Calculated properties

YZrBi (#139) was studied in r2SCAN+rVV10, where its calculated density equals 8.20 g/cc, its decomposition energy (negative if stable) equals 53 meV per atom, its cohesion energy equals 5.00 eV atom⁻¹ and its density of states at the Fermi energy equals 0.80 per eV per atom.
Ni4Sb3Te5(3-1-21) surface (#146) (spin-restricted) was studied in r2SCAN+rVV10, where its surface formation energy equals 0.70 J/m².